Computed values

We ran r²SCAN on a-InGaZnO (In:Ga:Zn = 1:3:2) with one O atom replaced by F (remark: a learned potential made the glass; not checked against measurements; a lower hop is often missed; one hop doesn't show how mobile it is; the sites that gave a value needn't be typical) and found that its site-to-site σ of the lowest single-hop barrier, F moving in charge state +1 is 0.47 eV.
When O interstitial in amorphous In-Ga-Zn-O (In:Ga:Zn = 3:1:2) is calculated with DD-PBE0 (remark: a learned potential made the glass; not checked against measurements; it may sooner change its charge at some sites; a lower hop is often missed; the sites that gave a value needn't be typical), the standard deviation over sites of the lowest single-hop barrier (charge -2, the spare oxide ion moves on) is 0.38 eV.
We ran DD-PBE0 on an O vacancy in amorphous In-Ga-Zn oxide (In:Ga:Zn = 5:1:3) (remark: a learned potential made the glass; not checked against measurements; in r2SCAN it would probably ionise first at most sites; a larger cell would probably lower r2SCAN's barrier at most sites) and found that its σ of the lowest one-hop vacancy barrier over sites, charge 0 is 0.46 eV.
When O-site F in amorphous In-Zn mixed oxide ([In]:[Zn] = 5:1) is calculated with HSE06 (relaxed in HSE06) (remark: a learned potential made the glass; not checked against measurements; a lower hop is often missed; one hop doesn't show how mobile it is; the sites that gave a value needn't be typical), the site-to-site σ of the lowest single-hop barrier, F moving in charge state +1 is 0.51 eV.
We ran HISS on H interstitial in amorphous In-Sn-Zn-O (In:Sn:Zn = 4:1:1) (remark: a learned potential made the glass; not checked against measurements; only 5 of 18 sites gave a value; in r2SCAN it would probably ionise first at some sites; a larger cell would probably lower r2SCAN's barrier at most sites) and found that its standard deviation across sites of the minimum activation energy for a single hop of H from a metal to a hydroxyl, in the -1 charge state is 0.41 eV.
We ran HISS on H interstitial in amorphous In-Ga-Sn-O (In:Ga:Sn = 4:1:1) (remark: a learned potential made the glass; not checked against measurements; in r2SCAN it would probably ionise first at most sites) and found that its σ(E_a,min) over sites for a single metal-to-metal H hop, q = -1 is 0.44 eV.
We ran r²SCAN on H_O (one H in an O vacancy) in amorphous In2O3, modelled in 150-atom cells (remark: a learned potential made the glass; not checked against measurements; only 5 of 12 sites gave a value; in r2SCAN it would probably ionise first at some sites) and found that its standard deviation across sites of the minimum activation energy for a single hop of H from a metal to a hydroxyl, in the +1 charge state is 0.37 eV.
We ran HSE on H interstitial in amorphous In-Sn-Zn-O (In:Sn:Zn = 1:1:1) (remark: a learned potential made the glass; not checked against measurements; in r2SCAN it would probably ionise first at some sites; a larger cell would probably lower r2SCAN's barrier at some sites) and found that its σ(E_a,min) over sites for a single metal-to-metal H hop, q = -1 is 0.52 eV.
When H interstitial in amorphous Sn-Zn-O (Sn:Zn = 1:2) is calculated with r²SCAN (remark: a learned potential made the glass; not checked against measurements; only 6 of 18 sites gave a value; in r2SCAN it would probably ionise first at some sites), the standard deviation across sites of the minimum activation energy for a single hop of H from a metal to a hydroxyl, in the -1 charge state is 0.23 eV.
We ran r²SCAN on Cl occupying the oxygen site in underdense a-InGaZnO4 (ρ = 5.24 g cm⁻³) (remark: a learned potential made the glass; not checked against measurements; only 4 of 8 sites gave a value; a lower hop is often missed; one hop doesn't show how mobile it is; the sites that gave a value needn't be typical) and found that its site-to-site σ of the lowest single-hop barrier, Cl moving in charge state +1 is 0.79 eV.